Calculated properties

## gaseous [(AlMe2Cl)2]⁺, doublet, cation of: chlorodimethylaluminium dimer
ωB97X-D3(BJ) results
per-atom Al Hirshfeld charge: 0.52 e
Hirshfeld charge q of the least positively charged methyl ligand: -0.12 e
max. Hirshfeld charge on one Me ligand: 0.27 e
per-atom Cl Hirshfeld charge: -0.02 e
lowest Hirshfeld spin population (N_α − N_β) on one Al atom: 0.00
maximum Hirshfeld atomic spin population for Al: 0.12